DFT results

- AlRu (Pm-3m), C adatom on the (110) surface, unreconstructed, with the step along [1-11], on the vicinal (5 4 -1) surface with terraces 10.9 Å wide, one C per 10.3 Å of step, with C in the terrace's middle, bonded to 1 Ru of the terrace: DFT (PBEsol) (remark: not checked against measurements; on a coarse k-mesh; may be a saddle) site energy referenced to the most favourable position at the centre of the terrace 2.03 eV